Computed values

crystal & symmetry & case & method & remark & result \\
\hline
beta-Ge3N4 & - & C_N (site 1 of 2), 12.5% C & PBE & - & net spin moment of the cell 1 μB; largest spin moment on one atom 0.832 μB \\
orthorhombic TiNbGe4 & F222, orthorhombic & - & SevenNet-0 (machine-learned potential) & - & shear modulus (Hill average) 51.20 GPa; Young's modulus (Hill average) 135.7 GPa \\
hcp Re (11-20) surface & - & 9.7 Å film & WC & - & density of states within about 0.2 eV of the Fermi level 0.708 states/eV per atom \\
monoclinic Zr4CN3 & C2/m, monoclinic & - & SevenNet-0 (machine-learned potential) & without LO-TO splitting & highest zone-center phonon frequency 549 cm-1 \\